DFT-LDA gives Be2CuInTe4 (No. 121) a formation energy from the elements of -0.3 eV per atom.

rSCAN gives LaAlSeS (Pm) a formation energy from the elements of -1.6 eV per atom.

DFT (PBEsol) predicts that YZrInGa (No. 216) has a formation energy from the elements of -0.4 eV per atom.

SevenNet-0 (machine-learned potential) predicts that BeAg2GeO4 (I-4) has a formation energy from the elements of -1.4 eV per atom.

rVV10 predicts that HfZrSnSe6 (No. 146) has a formation energy from the elements of -0.9 eV per atom.

r2SCAN meta-GGA gives FrRhF6 (No. 148) a formation energy from the elements of -2.1 eV per atom.

r2SCAN meta-GGA gives Ti3ZnAl2 (No. 65) a formation energy from the elements of -0.4 eV per atom.

r2SCAN meta-GGA gives Hf2ReS3Te3 (No. 156) (remark: doubtful: it includes the strain energy of another functional's geometry) a formation energy from the elements of -0.9 eV per atom.

BEEF-vdW predicts that MgScS2 (R-3m) has a formation energy from the elements of -1.6 eV per atom.

r2SCAN+rVV10 gives BaSrGe4As4 (P2/m) a formation energy from the elements of -0.5 eV per atom.

r2SCAN meta-GGA predicts that PbSi3Ge4 (No. 160) has a formation energy from the elements of 0.1 eV per atom.

PET-MAD-S 1.6 (machine-learned potential) predicts that Mg3Pb4S7 (R-3m) has a formation energy from the elements of -1.1 eV per atom.

rSCAN gives NbMo3 (P4/mmm) (remark: doubtful: it includes the strain energy of another functional's geometry) a formation energy from the elements of -0.1 eV per atom.

RPA@r2SCAN predicts that KLi2P (No. 166) (remark: doubtful: it includes the strain energy of another functional's geometry) has a formation energy from the elements of -0.7 eV per atom.

SevenNet-0 (machine-learned potential) predicts that W3Mo2C5 (P-6m2) has a formation energy from the elements of -0.1 eV per atom.

r2SCAN meta-GGA predicts that BaMgO2 (No. 129) has a formation energy from the elements of -2.8 eV per atom.

rev-vdW-DF2 predicts that Li2ZnGeTe4 (I-42m) has a formation energy from the elements of -0.5 eV per atom.

revTPSS gives Mg2CdZnO4 (No. 166) (remark: doubtful: it includes the strain energy of another functional's geometry) a formation energy from the elements of -2.0 eV per atom.

MACE-MPA-0 (machine-learned potential) gives BaMgZn2Al2 (P-3m1) a formation energy from the elements of -0.2 eV per atom.

vdW-DF-cx predicts that PdIr2Si2 (P-3m1) has a formation energy from the elements of -0.5 eV per atom.

DFT-LDA gives Rb2HgF5 (P4/mmm) a formation energy from the elements of -2.3 eV per atom.

MACE-MPA-0 (machine-learned potential) gives Ca2SnS3 (No. 164) a formation energy from the elements of -1.6 eV per atom.

DFT-LDA gives Sn4ZrS4Se6 (P3m1) (remark: doubtful: it includes the strain energy of another functional's geometry) a formation energy from the elements of -0.6 eV per atom.

r2SCAN meta-GGA predicts that CaAgP (No. 194) has a formation energy from the elements of -0.9 eV per atom.